Calculated properties

r2SCAN meta-GGA gives As-doped 3C-SiC (F-43m) with 3.7% of the C sites substituted (1.8×10²¹ cm⁻³) (periodic array of neutral dopants, at the undoped r2SCAN lattice, no spin-orbit coupling) (remark: not checked against measurements) a Fermi level above the conduction band edge of 0.677 eV.

HSE06 on r2SCAN geometries gives Te-doped 3C-SiC (F-43m) with 3.7% of the Si sites substituted (1.8×10²¹ cm⁻³) (periodic array of neutral dopants, at the undoped r2SCAN lattice, site symmetry -43m, no spin-orbit coupling) (remark: not checked against measurements; another form is close in energy, and other methods may prefer it; the Fermi level is uncertain) a Fermi level above the conduction band edge of 1.084 eV.